Calculated properties

MeCpH adsorbed on bare Cu(111), not dissociated, surface concentration 1.14E14 cm-2 / vdW-DF2 (remark: the same calculation in r2SCAN+rVV10 missed its lab check) / ΔE_ads (negative means binding): -0.52 eV
CO₂ adsorbate on the (101) surface of α-cristobalite SiO₂ bearing 2.4 Me3SiO– and 2.4 OH groups per nm², not dissociated, surface concentration 0.61E14 cm-2 / r2SCAN+rVV10 (remark: not checked against measurements; one of several forms of this termination; at best metastable, as a reacted form is lower in r2SCAN+rVV10) / ΔE_ads (negative means binding): -0.39 eV
Br₂ adsorbed on OH-terminated amorphous Al₂O₃ (7.2 OH nm⁻²), not dissociated, surface concentration 0.90E14 cm-2 / HSE06-D3//r2SCAN+rVV10 (remark: not checked against measurements; one small patch, and a learned potential made the glass; the surface is metastable, as it has a lower form; a bond of the surface opens) / ΔE_ads (negative means binding): -0.99 eV
C2H4 adsorbed on Si(100)-(2×1), with one Cl on each dimer atom, coverage 0.85 per nm², intact / rev-vdW-DF2//r2SCAN+rVV10 (remark: not checked against measurements; at best metastable, as a reacted form is lower in r2SCAN+rVV10) / ΔE_ads (negative means binding): -0.14 eV
CoO/Co(0001) adsorption system / rev-vdW-DF2 (remark: this method missed its lab check) / binding energy to the surface (negative if bound): -4.57 eV / E_form (ref. Co(s), H₂O(g), H₂(g)): 0.96 eV
H2O adsorbed on hydroxylated wurtzite ZnO(10-10), with 3.0 terminal OH, 3.0 bridging OH and 3.0 H2O per nm², coverage 0.75 per nm², intact / RPBE-D3//r2SCAN+rVV10 (remark: not checked against measurements) / ΔE_ads (negative means binding): -0.52 eV
AlCl2I adsorbed on Al-terminated Al3Ta(110) / rev-vdW-DF2 (remark: this method missed its lab check) / binding energy to the surface (negative if bound): -2.44 eV / formation energy referenced to solid Al and gas-phase HCl, HI and H₂: -5.34 eV
RuO₃/Ru(10-15) adsorption system / RPBE//rev-vdW-DF2 (remark: the same calculation in rev-vdW-DF2 missed its lab check) / binding energy to the surface (negative if bound): -4.82 eV / E_form (ref. Ru(s), H₂O(g), H₂(g)): 0.70 eV